Computed values

compound & symmetry & method & remark & result \\
\hline
Zr$_{3}$Sn & P6$_{3}$/mmc & GGA-PBEsol & - & enthalpy of formation -0.42 eV/atom \\
BaOsRuO$_{6}$ & P312 & GGA-PBEsol & doubtful & lowest optical phonon frequency at Γ (imaginary shown as negative) 74.89 1/cm \\